Calculated properties

| Formula | Space group | Case | Functional | Remark | DOS near E_F (about ±0.2 eV) [states/eV per atom] |
|---|---|---|---|---|---|
| δ′-Ti2N | I41/amd | (110) surface, 5.8 Å film | DFT-PBE | - | 0.959 |
| TiMo | Cmmm | (100) face, 6.4 Å film | DFT-PBE | - | 1.521 |
| Pb2Si | Imm2 | (010) face, 6.9 Å film | DFT (LDA) | doubtful: the cells may differ in a second way, such as a distortion that only some of them made, so their differences needn't come from the stated change | 0.389 |
| IrCoSi4 | P4/mmm | - | DFT-PBEsol | - | 0.352 |